Crystal & Symmetry & Method & Remark & E$_{f}$ [eV/atom] \\
\hline
rhombohedral ordered In$_{0.5}$Ga$_{0.25}$Al$_{0.25}$As & R3m, #160 & r2SCAN+D3(BJ)-ATM & doubtful: it includes the strain energy of another functional's geometry & -0.42 \\
MgAl2Te4 & I422 & TPSS & doubtful: it includes the strain energy of another functional's geometry & -0.45 \\
ScAlBi2O6 & Cm & rev-vdW-DF2 & doubtful: it includes the strain energy of another functional's geometry & -2.39 \\
cubic Au$_{4}$YMg & F$\bar{4}$3m, #216 & BEEF-vdW & - & -0.44 \\
Hf3Ru2Ni & P4/mmm & HSE06 & - & -0.75 \\
orthorhombic Ga$_{4}$AuAg$_{5}$Ca$_{2}$ & Immm, #71 & PET-MAD-S 1.6 (machine-learned potential) & - & -0.30 \\
tetragonal ordered YSc$_{0.5}$In$_{0.5}$N$_{2}$ & P4/mmm, #123 & HSE06 & - & -1.35 \\
trigonal Ga$_{2}$Ni$_{2}$MgLa & P$\bar{3}$m1, #164 & r²SCAN & - & -0.49 \\
tetragonal ordered Ca$_{2}$IrIn$_{0.5}$Ga$_{0.5}$N & I4/mmm, #139 & r2SCAN+SOC & - & -0.64 \\
hexagonal PdNbS$_{2}$ & P$\bar{6}$m2, #187 & AM05 & - & -0.84 \\
tetragonal GeSi$_{5}$ & I$\bar{4}$m2, #119 & LDA & doubtful: it includes the strain energy of another functional's geometry & 0.01 \\
hexagonal PdPtMg$_{4}$Ge$_{2}$ & P$\bar{6}$m2, #187 & BEEF-vdW & - & -0.45 \\
cubic Cr$_{4}$TaTi & F$\bar{4}$3m, #216 & RPA@r2SCAN & - & -0.13 \\
FeB4 & Pnnm & SOGGA & - & -0.25 \\
rhombohedral SrBaRbO$_{6}$Br & R3m, #160 & PBEsol & - & -1.35 \\
Cd8Se3Te5 & P3m1 & PBEsol & - & -0.43 \\